Simulation summary

Calculations on the Cl_O-Sc_Zr complex in monoclinic ZrO2 (ground-state configuration in each charge state) with DFT-HSE06 (remark: the supercell may bias an open shell's anisotropy; unreliable, as a carrier is only weakly bound; it may have changed its form; not checked against measurements) yield a change in formation energy at -2% biaxial strain in the (001) plane (charge -1, Fermi level at the valence band top) of 445 meV.